Formula, Symmetry, Theory, net magnetization [μB/atom]
AlIrRh3Ti, P4/mmm, r²SCAN, 0.00
LiSi2N3, P6_1, r²SCAN, 0.00
TiPbCa2O6, R3, r²SCAN, 0.00
ZrMg2N2, P-3m1, vdW-DF-cx, 0.00
V5TaC4, C2/m, r²SCAN, 0.00
HfPbO4, P2_12_12, r²SCAN, 0.00
AlRe6Zr6Si5, P-62m, PBEsol, 0.00
CsScHf3Zr8N16, R-3m, r²SCAN, 0.00